Within r²SCAN, the (20-21) surface of Ta2CuGa3 (P63/mmc) is found to have a surface energy of 1.79 J/m². orthorhombic BaZn2As2(010) surface was studied in r²SCAN, where its surface energy equals 0.66 J/m². thorium titanate(101) surface (C2/c, monoclinic) was studied in r²SCAN, where its surface energy equals 0.99 J/m². Within r²SCAN, ScRh3Si2(30-31) surface (P6/mmm, hexagonal) (remark: perhaps lowered by a distortion) is found to have a surface energy of 1.76 J/m². Within r²SCAN, CsBiO2(130) surface (C2/c, monoclinic) is found to have a surface energy of 0.22 J/m². Within r²SCAN, TiReSi(20-21) surface (P-62m, hexagonal) is found to have a surface energy of 2.88 J/m². Hf3Se2(10-12) surface (P63/mmc, hexagonal) was studied in r2SCAN+D4, where its surface energy equals 1.71 J/m². Within r2SCAN+rVV10, titanium monoarsenide(10-11) surface (P63/mmc, hexagonal) is found to have a surface energy of 1.55 J/m².